ωB97M-V/SMD//B3LYP-D4 gives Ge–O scission by HF(aq) + H3O⁺(aq) in the GeF3-OSiH3 cluster representing the oxide of SiGe (associative reaction path, 1 M etchant as a preformed complex, 3 added explicit waters) (remark: this method missed its lab check; the change with temperature is unreliable; the vibrations don't confirm a saddle) a Gibbs energy barrier at 80 °C (largest rise from the reactants or any minimum reached first) of 40.7 kJ/mol and a log10 of the Eyring rate per bond in s⁻¹ (80 °C, 1 mol/L of preassociated etchant) of 6.8.